DFT results

Within r2SCAN+D3(BJ), Mg2Hg4Se5S in Cm (remark: doubtful: it includes the strain energy of another functional's geometry) is found to have a formation energy referenced to the Cmc21 phases of MgHg2S3 and MgHg2Se3 of -4.719 meV atom⁻¹.

Mg2Hg4SeS5 in Cm was studied in ωB97X (remark: doubtful: it includes the strain energy of another functional's geometry), where its formation energy referenced to the Cmc21 phases of MgHg2S3 and MgHg2Se3 equals 8.480 meV atom⁻¹.